[r2SCAN+rVV10] TaN(112̄0) (P6̄2m)/TiN(100): work function of TaN minus that of TiN = 2.34 eV
[r²SCAN] Cu₂MgSiSe₃S (space group Cm, No. 8): √⟨u_a²⟩ of Cu at 298 K = 0.132 Å, u_rms(Cu) along b at 298 K = 0.128 Å, rms thermal displacement of Cu atoms parallel to c at 298 K = 0.130 Å, √⟨u_a²⟩ of Mg at 298 K = 0.112 Å, u_rms(Mg) along b at 298 K = 0.115 Å, rms thermal displacement of Mg atoms parallel to c at 298 K = 0.128 Å
[r²SCAN] HfZr₂IrAu₂In₃ (space group Amm2, No. 38), 193Ir Mössbauer spectroscopy: nuclear quadrupole splitting of Ir = -0.33 mm/s, EFG Vzz (Ir) = -2.05 ×10²¹ V/m², (Vxx − Vyy)/Vzz at the Ir site = 0.51
[HSE06 + SOC] half-Heusler VRuSb (space group F-43m), holes: thermopower S with 1e+18 carriers/cm³ at 900 K = 407 uV/K